Calculated properties

Calculations on Ba replacing K in ordered K$_{0.5}$Li$_{0.5}$Ta$_{0.5}$Nb$_{0.5}$O$_{3}$ (R3, no. 146) (substitution level 1/4) with DFT-PBEsol (remark: doubtful) yield a substitutional energy of -1.82 eV.
With rVV10, we obtain for an isolated sheet of ordered Sn$_{0.5}$Ge$_{0.5}$Bi$_{2}$S$_{4}$ (C2/m, no. 12) (2-layer-thick film) an electron affinity (EA) of 5.44 eV.
With LAK, we obtain for an isolated sheet of ordered BiBr$_{1.5}$Cl$_{1.5}$ (remark: doubtful) an ionization potential (IP) of 7.92 eV.
With DFT-PBEsol, we obtain for the (010) surface plane of ordered Ge$_{0.5}$Si$_{0.5}$O$_{2}$ (Cmmm, no. 65) (15.3 Å thin film) an electron affinity (EA) of 5.54 eV.
Calculations on the manganese iron telluride MnFeTe$_{2}$ (P-3m1, no. 164) with PET-OMat-S (machine-learned potential) yield an incompressibility of 54 GPa.
Calculations on a sheet of Sn2SSe3 (Cm) (1 layer) with r²SCAN+D3(BJ) yield a formation energy from the elements of -0.39 eV per atom.
With HSE06+D3(BJ), we obtain for an isolated sheet of BiSbTe$_{3}$ (R3m, no. 160) (2-layer-thick film) (remark: doubtful) an electron affinity (EA) of 4.41 eV.
With DFT (LDA), we obtain for a neutral N vacancy in willemite-II Si3N4 (I-43d) (28-atom cell, N-rich) (remark: doubtful: it includes the strain energy of another functional's geometry) a defect formation enthalpy ΔH$_{f}$ of 6.05 eV.
Calculations on a neutral S-on-W antisite in a sheet of tungsten sulfide WS$_{2}$ (36-site supercell) with DFT-PBE yield a vertical height h between the lowest and highest atoms of 3.168 Å, a mean outward relaxation of the nearest neighbours around the defect of 0.065 Å and a max. displacement of host atoms of 0.108 Å.
With SCAN, we obtain for BiO$_{4}$P (Cmcm, no. 63) a calculated direct band gap of 4.422 eV.
With DFT (r2SCAN), we obtain for NaCl-type SeZn (remark: doubtful) an electronic density of states near the Fermi level (within about 0.4 eV) of 0.161 states/eV per atom.
With DFT-PBEsol, we obtain for the (11-20) surface plane of ordered SnSe$_{0.5}$Te$_{0.5}$ (R-3m, no. 166) (6.5 Å thin film) a surface energy σ of 0.52 J m-2.